formula  system  functional  remark  result
the reaction CH2C(C)CC(CH)CH* → CH2C(C)CCCH* + CH* on Ru(10-15)  -  optB88-vdW//rev-vdW-DF2  not checked against measurements  reaction energy (each species adsorbed separately) -0.77 eV
the reaction MoH2(EtCp)2* + O* → MoH2(cyclo[C(CH2CH2)CHCHCHCH])(EtCp)* + OH* on Mo(110)  -  optB88-vdW//rev-vdW-DF2  this method puts whole depositions too far uphill  reaction energy (each species adsorbed separately) 0.67 eV
amorphous SiO₂ surface bearing 4.1 OH groups per nm²  reaction OH* + PhCOOH → C7H5O2* + H2O (PhCOOH = benzoic acid), surface cell area 1.45 nm²  rev-vdW-DF2//r²SCAN+rVV10  not checked against measurements; one patch of a glass that a learned potential made; the slab has a lower form  reaction energy (from the separated reactants to the adsorbed products) -0.76 eV; reaction energy (from the separated reactants to the separated products) -0.12 eV; desorption energy of the gaseous product 0.64 eV